Computed values

| Compound | Symmetry | System | Theory | Remark | Result |
|---|---|---|---|---|---|
| germanium | Fd-3m | Ge-site Pd impurity at the 30-degree Shockley partial dislocation, Burgers vector 1/6⟨112⟩, line along ⟨110⟩, glide plane (111), core structure: glide set, with its core atoms paired along the line, one defect per 16.1 Å of line | HSE06 on r2SCAN geometries | the same calculation in r2SCAN missed its lab check in Si; an electronic state is unsure | segregation energy to the dislocation with EF at VBM + 0.11 eV, sign chosen so that positive means attraction 1.15 eV; segregation energy to the dislocation with EF at VBM + 0.61 eV, sign chosen so that positive means attraction 1.44 eV |
| gallium monoarsenide | F-43m | undissociated screw dislocation with interstitial Ni at its core,, Burgers vector 1/2⟨110⟩, line along ⟨110⟩, core structure: glide set, reconstructed with a double period, one defect per 16.0 Å of line | HSE06 on r2SCAN geometries | the same calculation in r2SCAN missed its lab check in Si | defect–dislocation interaction energy at defect charge q = 0, with attraction counted as positive 1.16 eV |